Calculated properties

Calculations on orthorhombic ordered TiCl1.5I1.5 in Amm2 with r²SCAN+D3(BJ) (remark: doubtful: the cell's symmetry or starting geometry may have kept it from a lower structure) yield a maximum local spin moment of 0.003 Bohr magnetons.